Compound  Space group  System  Method  Volume [Å³ per atom]
Fe2PdAg  P4/nmm  -  DFT (r2SCAN)  14.1
CuInAlTe4  No. 4  -  r2SCAN+rVV10  30.9
CaMnHf2Se6  R-3m  -  DFT (r2SCAN)  24.7
Cu2PtRuO5  P1  -  DFT (r2SCAN)  11.6
GaS2  No. 115  -  r2SCAN+rVV10  24.7
Ga2HfO5  No. 9  -  DFT (r2SCAN)  10.4
Cu3Si3B2  P1  no spin  DFT (r2SCAN)  12.8
Co3In4Ga3  No. 229  -  DFT (r2SCAN)  17.9